Computed values

Within PET-MAD-S 1.6 (machine-learned potential), L12 ScAl3 (Pm-3m) (at 5 GPa) is found to have a volume of 16.3 Å³/atom.